Calculated properties

* Ti2Hf2CN3 [#44]: OFR2 (remark: doubtful: it includes the strain energy of another functional's geometry) ΔHf -1.77 eV/atom
* Hf4W [#87]: PET-OMat-S (machine-learned potential) ΔHf 0.08 eV/atom
* Sn5PbSi4Ge2 [#1]: r2SCAN meta-GGA ΔHf 0.13 eV/atom
* Ca2AgAu5Ga4 [Immm]: PET-MAD-S 1.6 (machine-learned potential) ΔHf -0.46 eV/atom
* BaY2Se3 [#164]: MACE-MPA-0 (machine-learned potential) ΔHf -1.86 eV/atom
* SrMgAl4 [P6/mmm]: rVV10 ΔHf -0.15 eV/atom
* cubic antiperovskite Li3SH: GGA-PBEsol ΔHf -0.96 eV/atom
* PbHgSTe [#25]: DFT-LDA ΔHf -0.18 eV/atom
* SnGe4C [#119]: DFT-LDA ΔHf 0.53 eV/atom
* RuNiRh [#107]: GGA-PBEsol ΔHf 0.08 eV/atom
* α-quartz SiO2 [P3221]: GGA-PBEsol ΔHf -2.85 eV/atom; vs measured: formation enthalpy = -910.94 kJ/mol (alpha, 298 K)
* ScCu4In [#216]: HSE06 hybrid DFT ΔHf -0.31 eV/atom
* Cu6SnWSe4S4 [#44]: HSE06 hybrid DFT ΔHf -0.46 eV/atom
* NbCd2 [#191]: HSE06 hybrid DFT ΔHf 0.34 eV/atom
* BePbN2 [#122]: MACE-MPA-0 (machine-learned potential) ΔHf 0.05 eV/atom
* NiCuIn [#216]: GGA-PBEsol ΔHf 0.14 eV/atom
* In2GaAlN4 [I-4]: DFT-LDA (remark: doubtful: it includes the strain energy of another functional's geometry) ΔHf -0.70 eV/atom
* BaCu [#194]: HSE06 hybrid DFT ΔHf -0.08 eV/atom
* YAg3Ge [#99]: r2SCAN meta-GGA ΔHf -0.24 eV/atom
* MoAs2 [#227]: r2SCAN meta-GGA ΔHf 0.60 eV/atom
* Y4Se3S3 [#26]: r2SCAN meta-GGA ΔHf -2.28 eV/atom
* Pt3Te5Se [R3]: r2SCAN+D3(BJ) ΔHf -0.42 eV/atom
* InAl7N5As2P [#6]: r2SCAN meta-GGA ΔHf -0.73 eV/atom
* Ba3Bi2O8 [#166]: r2SCAN+D3(BJ) ΔHf -1.96 eV/atom